Calculated properties

With r2SCAN+rVV10, we obtain for BCl3 adsorbed on H-terminated 4H-SiC(0001), with one H on each top Si atom (1.02 intact molecules per nm²) a total Bader charge summed over the adsorbate atoms, net of nuclear charge of -0.01 e and a shift in the local vacuum level above the surface upon adsorption of -0.02 eV.
Calculations on Ti(CH3)2(NH3)Cp2 adsorbed on N/Ti-terminated TiN(100) with rev-vdW-DF2 yield a q_Bader(ads) of -0.39 e, a work function change upon adsorption at one adsorbate per 1.34 nm² of -0.39 eV and a highest harmonic wavenumber of the adsorbate of 3468 cm-1.
With rev-vdW-DF2, we obtain for the Al(N(CH3)2)Cl surface species on RuAl(100) cut so that Al forms the outermost layer a q_Bader(ads) of 0.19 e, a work function change upon adsorption at one adsorbate per 1.07 nm² of 0.11 eV and a highest harmonic wavenumber of the adsorbate of 2986 cm-1.
With r2SCAN+rVV10, we obtain for acetic acid adsorbed on fluorinated β-Ga2O3(010), with 2.9 terminal F and 8.7 bridging F per nm² (coverage 0.73 per nm², intact) (remark: the surface is metastable, as it has a lower form) a total Bader charge summed over the adsorbate atoms, net of nuclear charge of 0.10 e and a shift in the local vacuum level above the surface upon adsorption of -0.83 eV.
Calculations on H2 adsorbed on Mo(110) in the presence of 1.1 preadsorbed ethylbenzene molecules per nm² (1.75 nm² cell, PhEt: ethylbenzene) with rev-vdW-DF2 (remark: it may split as it lands) yield a q_Bader(ads) of -0.17 e, a Δφ on adsorption of -0.08 eV and a highest harmonic wavenumber of the adsorbate of 2595 cm-1.
With rev-vdW-DF2, we obtain for CH3CH2CH2CH adsorbed on an aluminum-terminated γ-TiAl(110) slab a q_Bader(ads) of -1.46 e, a work function change upon adsorption at one adsorbate per 1.37 nm² of -0.36 eV and a highest harmonic wavenumber of the adsorbate of 3015 cm-1.
Calculations on cyclo[CH2CH2CH2CH2CH] adsorbed on Si-terminated IrSi(011) (axes b < a < c) with rev-vdW-DF2 yield a q_Bader(ads) of -0.60 e, a work function change upon adsorption at one adsorbate per 1.57 nm² of -0.25 eV and a highest harmonic wavenumber of the adsorbate of 2986 cm-1.
Calculations on ZnEt2 adsorbed on Si0.5Ge0.5(100), with OH on each dimer's Si and H on its Ge, on alternate sides of the row (0.82 intact molecules per nm²) with r2SCAN+rVV10 (remark: one random arrangement of the alloy; at best metastable, as a reacted form is lower in r2SCAN+rVV10) yield a total Bader charge summed over the adsorbate atoms, net of nuclear charge of 0.00 e and a shift in the local vacuum level above the surface upon adsorption of 0.18 eV.